DFT results

According to r2SCAN+U, α-NaMnO2 has a net magnetic moment of 0.00 μB/atom.
According to r²SCAN, K4CdAsP in Cm has a net magnetic moment of 0.00 μB/atom.